First-principles data

r²SCAN ΔSCF on r²SCAN+rVV10 geometries gives a Sb atom (in I2Sb; bonded to 2 I, and to O of the surface) of the adsorbed product of the step O-H* + SbI3 → O-SbI2* + HI on silanol-terminated SiO₂ (α-cristobalite, (101) face) with 4.9 single ≡Si–OH sites per nm² (areal coverage of 0.61 per square nanometer) (remark: not checked against measurements; the product may have lower forms) a Sb 3d5/2 initial-state shift vs. Sb bound to 3 I in SbI₃(g) of -0.03 eV.
hybrid DFT (HSE06) gives the Ca-N pair (Ca_Hf–N_O) in baddeleyite-type HfO₂ (charge +1, spin 1, on the O site with 3 Hf at a mean 2.08 Å, about C1 symmetry, nucleus: Hf with 6 O at 2.04 to 2.20 Å and 1 N at 2.30 Å, 2.3 Å from the atom with the most spin) (remark: the isotropic part lacks core polarization) a smallest-magnitude principal value of the ¹⁷⁷Hf hyperfine tensor of 8.53 MHz, a ¹⁷⁷Hf HFC principal value Aii (second largest in magnitude) of 8.68 MHz and a ¹⁷⁷Hf HFC principal value Aii (greatest in magnitude) of 19.2 MHz.